DFT results

Mo3 Te8 W1 (Pm)
functional: PBE+D3(BJ)
shortest W nearest-neighbour distance: 2.703 angstrom
maximum first-shell W–neighbour separation r_max: 2.863 angstrom

Sr2ZnWO6 (P21/c)
functional: DFT (PBEsol)
shortest W nearest-neighbour distance: 1.925 angstrom
maximum first-shell W–neighbour separation r_max: 1.927 angstrom

Mo2 Nb1 S8 W1 (Cm)
functional: PBE+D3(BJ)
shortest W nearest-neighbour distance: 2.393 angstrom
maximum first-shell W–neighbour separation r_max: 2.408 angstrom

HfWTi2O8 (Pm)
functional: DFT (r2SCAN)
shortest W nearest-neighbour distance: 1.891 angstrom
maximum first-shell W–neighbour separation r_max: 2.040 angstrom

W4SeS7 (Cm)
functional: PBE+D3(BJ)
shortest W nearest-neighbour distance: 2.401 angstrom
maximum first-shell W–neighbour separation r_max: 2.531 angstrom

Mo3 S4 Se4 W1 (Cm)
functional: PBE+D3(BJ)
shortest W nearest-neighbour distance: 2.394 angstrom
maximum first-shell W–neighbour separation r_max: 2.528 angstrom

O3 W1 (P4/nmm)
functional: DFT (PBE)
remark: doubtful
shortest W nearest-neighbour distance: 1.769 angstrom

Mo1 O6 W1 (P2₁)
functional: DFT (r2SCAN)
shortest W nearest-neighbour distance: 1.771 angstrom
maximum first-shell W–neighbour separation r_max: 2.168 angstrom

monoclinic WP₂
functional: DFT (r2SCAN)
shortest W nearest-neighbour distance: 2.466 angstrom
maximum first-shell W–neighbour separation r_max: 3.191 angstrom

Ge1 Si1 W1 (Cm)
functional: DFT (PBEsol)
shortest W nearest-neighbour distance: 2.587 angstrom
maximum first-shell W–neighbour separation r_max: 2.719 angstrom

Nb1 S4 W1 (Cm)
functional: PBE+D3(BJ)
shortest W nearest-neighbour distance: 2.407 angstrom
maximum first-shell W–neighbour separation r_max: 2.421 angstrom

Mo1 S2 Se2 W1 (Cm)
functional: PBE+D3(BJ)
shortest W nearest-neighbour distance: 2.394 angstrom
maximum first-shell W–neighbour separation r_max: 2.533 angstrom

Mo1 S2 Te2 W1 (Cm)
functional: r2SCAN+D3(BJ)
shortest W nearest-neighbour distance: 2.386 angstrom
maximum first-shell W–neighbour separation r_max: 2.386 angstrom

Mo2 S3 Te5 W2 (Pm)
functional: r2SCAN+D3(BJ)
shortest W nearest-neighbour distance: 2.390 angstrom
maximum first-shell W–neighbour separation r_max: 2.725 angstrom

W3MoS2Te6 (Pm)
functional: r2SCAN+D3(BJ)
shortest W nearest-neighbour distance: 2.390 angstrom

C1 Ta1 W1 (C2/m)
functional: DFT (PBE)
shortest W nearest-neighbour distance: 2.135 angstrom
maximum first-shell W–neighbour separation r_max: 2.141 angstrom

Nb1 S8 Sn2 W1 (Cm)
functional: PBE+D3(BJ)
shortest W nearest-neighbour distance: 2.352 angstrom
maximum first-shell W–neighbour separation r_max: 2.445 angstrom

Hf1 O4 W1 (Pc)
functional: DFT (r2SCAN)
shortest W nearest-neighbour distance: 1.991 angstrom
maximum first-shell W–neighbour separation r_max: 2.177 angstrom

Mo5 W2 (C2/m)
functional: DFT (r2SCAN)
shortest W nearest-neighbour distance: 2.733 angstrom
maximum first-shell W–neighbour separation r_max: 2.743 angstrom

SnWO5 (Cm)
functional: DFT (r2SCAN)
shortest W nearest-neighbour distance: 1.798 angstrom
maximum first-shell W–neighbour separation r_max: 2.276 angstrom

Si8 Ta1 W3 (C2/m)
functional: DFT (PBE)
shortest W nearest-neighbour distance: 2.624 angstrom
maximum first-shell W–neighbour separation r_max: 2.665 angstrom

Na6 O8 Si1 W1 (P2)
functional: DFT (PBEsol)
shortest W nearest-neighbour distance: 1.851 angstrom
maximum first-shell W–neighbour separation r_max: 1.878 angstrom

Nb1 O8 Ti2 W1 (Pm)
functional: DFT (r2SCAN)
shortest W nearest-neighbour distance: 1.933 angstrom
maximum first-shell W–neighbour separation r_max: 2.046 angstrom

Ti1 W3 (C2/m)
functional: DFT (r2SCAN)
shortest W nearest-neighbour distance: 2.696 angstrom
maximum first-shell W–neighbour separation r_max: 3.192 angstrom

Mo1 Nb2 W2 (Cm)
functional: DFT (r2SCAN)
shortest W nearest-neighbour distance: 2.758 angstrom
maximum first-shell W–neighbour separation r_max: 2.799 angstrom

Ge2 Mo1 Si4 W2 (C2)
functional: DFT (PBE)
shortest W nearest-neighbour distance: 2.595 angstrom
maximum first-shell W–neighbour separation r_max: 2.749 angstrom

Nb2W2As3P5 (Cm)
functional: DFT (r2SCAN)
shortest W nearest-neighbour distance: 2.492 angstrom
maximum first-shell W–neighbour separation r_max: 2.966 angstrom

WMo5N6 (C2/m)
functional: DFT (PBE)
shortest W nearest-neighbour distance: 2.170 angstrom
maximum first-shell W–neighbour separation r_max: 2.171 angstrom